{"formula": "yttrium scandium indium nitride YSc2InN4", "sg": "Cmmm", "case": "biaxial ε∥ = -0.5%, (001) plane", "xc": "r2SCAN meta-GGA", "E(ε) − E(0) [meV/atom]": 0.930, "average in-plane normal stress (+ tensile, − compressive) [GPa]": -2.078}
{"formula": "LaIr2GeSi", "sg": "I4mm", "xc": "vdW-DF3-opt2", "density of states within about 0.2 eV of the Fermi energy [states/eV per atom]": 0.399}